Computed values

Crystal & Functional & Remark & Standard deviation over sites of the energy difference ΔE (hydroxyl adjacent to two trapped electrons minus hydride) at charge -1 [eV] \\
\hline
amorphous indium germanium oxide (In:Ge = 5:1 in atomic ratio) with interstitial hydrogen & HSE06 & a learned potential made the glass; not checked against measurements; some of its traps are shallow in r2SCAN, and may ionise in a larger cell & 0.43 \\